According to r2SCAN+rVV10, MoO2Cl2 adsorbed on a full inhibitor layer of HCOOH (bound by HCOOH + OH* → CHO2* + H2O; 4.5 per nm²), less one molecule per cell, on amorphous Al$_2$O$_3$ with 7.2 OH/nm² (A = 1.11 nm² per cell) (remark: one patch of a glass that a learned potential made; the slab has a lower form) has a shortest distance from the molecule's O to the surface's Al of 2.04 Å, an elevation of the precursor's Mo above the highest non-hydrogen atom of the undisturbed layer of 0.5 Å and a net charge of the adsorbed molecule by Bader charge analysis of -0.02 e. According to scalar-relativistic r2SCAN, an isolated pair of neutral Y and Hg atoms (lowest electronic state found) has an E(HOMO) at a distance of 2.4 Å of -3.35 eV, an E(HOMO) at a distance of 2.6 Å of -3.60 eV, an E(HOMO) at a distance of 2.8 Å of -3.52 eV and an E(HOMO) at a distance of 3 Å of -3.44 eV. At the ωB97M-V//ωB97X-D3(BJ) level, the product complex of the gas-phase reaction Al(CH3CH(CH3)O)(CH3)2 + SiH3OH → Al(OSiH3)(CH3)2 + CH3CH(CH3)OH (singlet; second reactant: a molecular model of a lone silanol, in its smallest model; surface modeled: silica) (remark: not checked against measurements) shows a relative enthalpy at 298 K (vs. separated reactants) of -118.7 kJ mol⁻¹. According to RPBE on r2SCAN geometries, one impact of a neutral 14.3 eV Xe atom on clean Pt(111) (projectile launched 45° from the normal, aimed to miss one top-layer platinum atom by 1.40 Å and another by 1.12 Å, 0 K substrate, taken when the projectile feels the strongest force) (remark: not checked against measurements; one trajectory, not a mean) has a potential energy V (zero for the slab at rest with the projectile far away) of 6.39 eV. According to PBEsol on r2SCAN geometries, substitutional Ni on the C site in tungsten semicarbide (W$_2$C) (P-31m, #162) (lowest-energy inequivalent site) (remark: not checked against measurements) has a dissolution energy of Ni with bulk Ni and diamond as reference states of 3.70 eV. According to r2SCAN+rVV10, a gain peak (mostly the Ge-H stretch of GeH bonded to four Ge) in the infrared difference spectrum (after less before, reacting groups only, field normal to the surface, 20 cm-1 line width) of the step GeH3* → GeH* + H2(g) (at two bonded surface atoms (Ge-GeH3 and Ge-H)) on otherwise H-terminated Ge(110) (in-plane cell area of 1.4 nm²) (remark: the product may have lower forms) has a harmonic frequency of 2022 cm-1. According to r2SCAN-D4//ωB97X-D3(BJ), electron-impact ion-pair formation from gas-phase AsH$_2$(NH$_2$) giving AsH(NH$_2$)⁺ and H⁻ (remark: not checked against measurements) has a thermochemical threshold at 0 K of 9.62 eV. At the DFT-r2SCAN level, an O atom (bonded to 1 In and 2 Zn; to 2 In and 2 Zn without the defect; 3.31 Å from the defect) at an O vacancy (charge +2; the missing O was bonded to 3 In; nearest metals In at 2.2 Å, In at 2.5 Å, Ga at 2.7 Å, Zn at 2.7 Å and Zn at 2.8 Å) in a-In–Ga–Zn–O with cation ratio In:Ga:Zn = 2:1:1 (remark: not checked against measurements; a learned potential made the glass; includes a lasting rearrangement of the glass; without the cell's charged background, about 0.2 eV higher per unit of positive charge; with the core hole its sign may differ) shows an initial-state ΔBE(O 1s) vs. the O mean in the defect-free film of -0.31 eV and an initial-state O 1s core-level binding energy shift relative to the same atom in the defect-free structure of -0.40 eV.